Computed values

| compound | space group | case | functional | remark | total magnetic moment per atom [μ_B/atom] | lab value |
|---|---|---|---|---|---|---|
| orthorhombic FeCoSi | Pnma | - | hybrid DFT (HSE06) | - | 1.24 | - |
| tetragonal FeGaO4 | I4_1md | -0.8% biaxial strain in the (001) plane | HSE12s | - | 0.00 | - |
| CoAu2In2 | P3m1 | - | DFT (LDA) | - | 0.17 | - |
| orthorhombic Cu2CoI4 | Fmm2 | +2.25% biaxial strain in the (001) plane | DFT (PBEsol) | - | 0.00 | - |
| tetragonal Fe4Pt4Ni | I4/mmm | at 16 GPa | HSE12 | - | 1.74 | - |
| CsTlRuBr6 | P4/nmm | - | DFT (PBEsol) | - | 0.22 | - |
| orthorhombic Fe3Co2PdNi6 | Pmm2 | - | HSE12s | doubtful: the cell isn't fully relaxed | 1.72 | - |
| NpCl3 | P63/m | +1.5% uniaxial strain along [0001], other dimensions held | AM05+U | - | 1.00 | - |
| orthorhombic FePt2Pd | Pmmm | on the lattice of FePt2Ni | WC | - | 0.86 | - |
| cubic ordered PuSe0.25S0.75 | Pm-3m | +2.4% biaxial strain in the (001) plane | hybrid DFT (HSE06) | - | 2.93 | - |
| tetragonal Fe6Ga2N | P4/mmm | - | HSEsol | - | 1.36 | - |
| tetragonal RbMnCl3 (rubidium manganese trichloride) | P4/mbm | spins 120° spiral | DFT (PBEsol) | - | 0.00 | - |
| trigonal PdCo6Sn4 | P3m1 | - | GAM | - | 0.72 | - |
| hcp nickel | P6_3/mmc | - | r2SCAN+SOC | - | 0.70 | Ni (fcc, Fm-3m): saturation moment per atom = 0.61 μB |
| Co10Au2In3Bi | Pmmm | - | DFT (r2SCAN) | - | 1.07 | - |
| trigonal CuAlF6 | P-3 | -2.4% biaxial strain in the (0001) plane | DFT (r2SCAN) | doubtful | 0.08 | - |
| Ti2ZrMoS8 | P2/m | on the lattice of Ti2ZrMoSe8 | r2SCAN+rVV10 | - | 0.17 | - |
| HfNbMn3Ge4 | Fmm2 | - | BEEF-vdW | - | 0.58 | - |
| C12H36Br2P4Tc | I-42m | at 3 GPa | r2SCAN+rVV10 | - | 0.02 | - |
| HfVPt2S8 | P2/m | - | r2SCAN+D3(BJ) | - | 0.09 | - |
| tetragonal WRuCu | I4mm | on the lattice of NbRuCu | AM05 | - | 0.07 | - |
| Ti3Co5 | Cmmm | -0.5% uniaxial strain along [001] | DFT (r2SCAN) | - | 0.23 | - |
| monoclinic BaVO3 | P2_1/m | on the lattice of SrVO3 | DFT (r2SCAN) | - | 0.20 | - |
| cubic MnTiF6 (manganese hexafluorotitanate) | Fm-3m | -1% biaxial strain in the (111) plane | hybrid DFT (HSE06) | - | 0.62 | - |